glassy TiSi2O6, reaction Ti-O + NH3 → Ti-NH2 + H-O of one molecule with one Ti-O bond, at one 1.93 Å bond picked as typical, with the attacked Ti bonded to 5 O, and the leaving O to 3 Ti at angles of 92° and 128° to the bond, at the transition state
functional: r²SCAN+rVV10
remark: a learned potential made the glass; other bonds change too
imaginary frequency (rest of the glass fixed): 120 cm⁻¹
leaving-group distance d(Ti–O_lg) at the attacked Ti: 3.74 Å
Ti(attacked)–N(molecule) distance: 2.00 Å
d(N_molecule–H_transferred): 1.94 Å
leaving O–transferred H separation: 0.99 Å

amorphous Si4O5N2, reaction Si-N + HBr → Si-Br + H-N of one molecule with one Si-N bond, at one 1.62 Å bond picked for a low transition state, with the attacked Si bonded to 4 N, and the leaving N to 2 Si at an angle of 142° to the bond, at the transition state
functional: r²SCAN+rVV10
remark: a learned potential made the glass; the highest of 2 saddles; the attacked bond doesn't fully break
imaginary frequency (rest of the glass fixed): 39 cm⁻¹
leaving-group distance d(Si–N_lg) at the attacked Si: 1.63 Å
Si(attacked)–Br(molecule) distance: 3.73 Å
d(Br_molecule–H_transferred): 1.44 Å
leaving N–transferred H separation: 2.44 Å